Simulation summary

Calculations on Ti substituting for Ga in GaS in R-3m (7.14% Ti) with rVV10 yield a net spin moment of the cell of 1 μB and a largest spin moment on one atom of 0.711 μB.
Calculations on a neutral vacancy on the Ba sublattice (6-fold site) in Ba3 N2 Ni1 O1 in P4/mmm (supercell of 28 atoms) with r2SCAN yield a net spin moment of the cell of 6 μB and a largest spin moment on one atom of 1.006 μB.
Calculations on a neutral P vacancy (site 4 of 4) in In6P4AsSb in C2 (36-atom cell) with SCAN+rVV10 (remark: doubtful: the moment doesn't fit the electron count, so bands are partly filled on this k-mesh) yield a net spin moment of the cell of 0.788 μB and a largest spin moment on one atom of 0.066 μB.
Calculations on a neutral Li interstitial in Ba3 Mn1 O9 Ti2 in P-3m1 (supercell of 45 atoms) with PBEsol yield a net spin moment of the cell of 8 μB and a largest spin moment on one atom of 2.277 μB.
Calculations on a P dopant on an O site (site 3 of 3) in Hf1 Mg1 O6 Y2 in P2_1/c (1-in-24 replacement) with r2SCAN yield a net spin moment of the cell of 1 μB and a largest spin moment on one atom of 0.456 μB.
Calculations on a Te dopant on an I site in I6 V1 Zr1 in P-31m (1-in-18 replacement) with LDA (remark: not the ground state; doubtful: the moment doesn't fit the electron count, so bands are partly filled on this k-mesh) yield a net spin moment of the cell of 7.263 μB and a largest spin moment on one atom of 2.603 μB.
Calculations on a Ge dopant on a N site (3-fold site) in C1 N4 Si2 in Pc (1-in-16 replacement) with PBEsol yield a net spin moment of the cell of 1 μB and a largest spin moment on one atom of 0.196 μB.
With MS-PBEl, we obtain for a neutral Na vacancy in NaLuRuH6 in F-43m (36-atom cell) a net spin moment of the cell of 1 μB and a largest spin moment on one atom of 0.222 μB.
Calculations on Co substituting for V in TiVCl6 in C2/m (1 in 4) with r2SCAN yield a net spin moment of the cell of 0.000 μB and a largest spin moment on one atom of 2.588 μB.
Calculations on a neutral vacancy on the Se sublattice in Li2 Mn1 Se4 Sn1 in I-4 (supercell of 32 atoms) with PBEsol yield a net spin moment of the cell of 0.000 μB and a largest spin moment on one atom of 4.157 μB.
Calculations on a neutral H interstitial in Mo2 Se2 Te4 W1 in P-6m2 (supercell of 36 atoms) with r2SCAN (remark: doubtful) yield a net spin moment of the cell of 0.250 μB and a largest spin moment on one atom of 0.130 μB.
Calculations on As substituting for Si in Ni2SiO4 in Fd-3m (1 in 8) with PBEsol yield a net spin moment of the cell of 31 μB and a largest spin moment on one atom of 1.576 μB.
Calculations on Se substituting for Cl in YH2Cl in P6/mmm (25% Se) with WC (remark: doubtful) yield a net spin moment of the cell of 0.440 μB and a largest spin moment on one atom of 0.226 μB.
With rVV10, we obtain for a Te dopant on an I site in antimony sulfoiodide in C2/m (1-in-12 replacement) (remark: doubtful: the moment doesn't fit the electron count, so bands are partly filled on this k-mesh) a net spin moment of the cell of 0.512 μB and a largest spin moment on one atom of 0.231 μB.
Calculations on a Sb dopant on a S site (next to 1 Ag, 1 Ge and 2 Rh) in Ag1 Ge1 Rh1 S4 in Imma (1-in-16 replacement) with r2SCAN+D3(BJ)-ATM (remark: doubtful) yield a net spin moment of the cell of 0.165 μB and a largest spin moment on one atom of 0.023 μB.
Calculations on Fe substituting for W in ZnWO4 in P2/c (1 in 4) with r2SCAN+rVV10 yield a net spin moment of the cell of 2.016 μB and a largest spin moment on one atom of 1.962 μB.
With LAK, we obtain for a Mg dopant on a Si site (site 2 of 2) in silica in P-1 (1-in-12 replacement) a net spin moment of the cell of 2 μB and a largest spin moment on one atom of 0.461 μB.
Calculations on an Er dopant on an Y site (6-fold site) in Cu1 O6 Y3 in P-1 (1-in-9 replacement) with PBEsol yield a net spin moment of the cell of 3 μB and a largest spin moment on one atom of 2.876 μB.
With PBEsol, we obtain for an Au dopant on a Be site (site 1 of 2) in Be2 P4 Si1 Sn1 in I-4 (1-in-10 replacement) (remark: doubtful: the moment doesn't fit the electron count, so bands are partly filled on this k-mesh) a net spin moment of the cell of 0.707 μB and a largest spin moment on one atom of 0.082 μB.
With PBEsol, we obtain for a neutral Ge-on-Br antisite defect (5-fold site) in Ba4 Br4 Ge1 in C2/m (supercell of 27 atoms) (remark: doubtful: the moment doesn't fit the electron count, so bands are partly filled on this k-mesh) a net spin moment of the cell of 1.998 μB and a largest spin moment on one atom of 0.733 μB.
With WC, we obtain for a Bi dopant on a Si site in tetragonal silicon disulfide in I-42d (1-in-16 replacement) a net spin moment of the cell of 1 μB and a largest spin moment on one atom of 0.109 μB.
With v2-sregTM, we obtain for an Ag dopant on a Ca site in calcium tungstate in P2/c (1-in-4 replacement) a net spin moment of the cell of 0.999 μB and a largest spin moment on one atom of 0.445 μB.
Calculations on a neutral Zr-on-Mn antisite defect in Mn1 O3 Zr1 in R3c (supercell of 40 atoms) with PBEsol yield a net spin moment of the cell of 3 μB and a largest spin moment on one atom of 4.262 μB.
With r2SCAN, we obtain for a neutral vacancy on the Cl sublattice (site 1 of 3) in C1 Cl6 Se1 Sr6 in P4/mmm (supercell of 28 atoms) (remark: doubtful: the moment doesn't fit the electron count, so bands are partly filled on this k-mesh) a net spin moment of the cell of 1.22 μB and a largest spin moment on one atom of 0.063 μB.